DFT results

CdSnSeTe (R$\bar{3}$m) by rev-vdW-DF2 -> lowest optical phonon at the zone centre (negative if imaginary) 30.23 cm⁻¹
HgAlAsSe (R3m) by DFT-r2SCAN -> volume 25.7 Å³ per atom
barium copper nickel oxide (Ba$_2$CuNiO$_4$) (C2/m), -3% biaxial strain in the (001) plane by SCAN0 -> largest spin moment on one atom 0.680 μB
Ru-Pd compound RuPd$_5$ (P$\bar{6}$2m) by DFT-HSE06 -> lowest optical phonon at the zone centre (negative if imaginary) -287.4 cm⁻¹
Ir2RhAl3 (Cmmm) by PBEsol+DMFT -> largest lasting moment of a d shell in the paramagnet 0.067 μB, largest instantaneous moment of a d shell 1.118 μB, mass enhancement of the quasiparticles 1.043
HfNiCuSi2 (I-4m2) by DFT-HSE06 -> bulk modulus 172 GPa
BaSrAsI (R3m) by DD-RSH-CAM -> calculated band gap 2.54 eV
Sn2SiGe2 (R3m), at 6 GPa by PET-OMat-S (machine-learned potential) (remark: without LO-TO splitting) -> highest zone-center phonon 388 cm⁻¹
Ca$_2$Au$_2$CoNiP$_4$ (C222) by HISS (remark: doubtful: the cell isn't fully relaxed) -> volume 16.7 Å³ per atom
Cu$_2$Hg$_2$Sc$_2$TeS$_5$ (P1) by DFT-PBEsol -> lowest optical phonon at the zone centre (negative if imaginary) 27.60 cm⁻¹
BaMgSbF (P4/nmm) by DFT-PBEsol -> volume 25.2 Å³ per atom
Ti-Ru-Ag compound Ti$_4$Ru$_3$Ag (Pmmm) by MS0 -> calculated band gap 0.00 eV